CaMgCoGa2 (space group P4/mmm)
functional: PBEsol+DMFT
maximum long-time d-shell magnetic moment in the paramagnetic phase: 0.206 Bohr magnetons
largest instantaneous d-shell magnetic moment: 1.310 Bohr magnetons
QP mass enhancement: 1.200